PBEsol predicts that ZrNb6 in I4/mmm has a density of 8.49 g/cm^3 and an electronic density of states at the Fermi level N(EF) of 1.62 per eV per atom. r2SCAN predicts that AlNi2Si in P63/mmc has a density of 5.97 g/cm^3, an energy above the lowest-energy combination of other phases of -6 meV per atom, a cohesion energy of 4.98 eV per atom and an electronic density of states at the Fermi level N(EF) of 0.27 per eV per atom. r2SCAN gives Sc2CI in P63/mmc a density of 5.03 g/cm^3, a cohesion energy of 5.13 eV per atom and an electronic density of states at the Fermi level N(EF) of 0.65 per eV per atom. r2SCAN predicts that ordered ZrTe0.5S0.5 in P-6m2 has a density of 6.79 g/cm^3, an energy above the lowest-energy combination of other phases of 67 meV per atom, a cohesion energy of 5.53 eV per atom and an electronic density of states at the Fermi level N(EF) of 0.14 per eV per atom. r2SCAN predicts that PdNi2B in Pnma (non-spin-polarized) has a density of 9.49 g/cm^3, a cohesion energy of 5.11 eV per atom and an electronic density of states at the Fermi level N(EF) of 0.576 per eV per atom. r2SCAN+rVV10 gives half-Heusler yttrium palladium bismuthide a density of 9.11 g/cm^3, an energy above the lowest-energy combination of other phases of -137 meV per atom and a cohesion energy of 4.83 eV per atom. r2SCAN predicts that BiRbCs2F6 in P21/c has a density of 4.80 g/cm^3, an energy above the lowest-energy combination of other phases of -5 meV per atom and a cohesion energy of 3.81 eV per atom. r2SCAN gives K2SbO6P in Cmcm a density of 3.44 g/cm^3 and a cohesion energy of 4.61 eV per atom. In experiments on K2SbO6P (orthorhombic, Pnma), the density is 3.5 g/cm³ (directly measured density). r2SCAN gives NaB2PO6 in P21 a density of 2.73 g/cm^3 and a cohesion energy of 5.84 eV per atom. r2SCAN predicts that Al2Pt3K in P6/mmm has a density of 10.29 g/cm^3, an energy above the lowest-energy combination of other phases of 47 meV per atom, a cohesion energy of 4.96 eV per atom and an electronic density of states at the Fermi level N(EF) of 0.32 per eV per atom. r2SCAN+D4 gives HfTi2Se3S3 in R3 a density of 5.08 g/cm^3 and an energy above the lowest-energy combination of other phases of 21 meV per atom. PBEsol gives HgLi2Br4 in Pmn21 a density of 4.45 g/cm^3.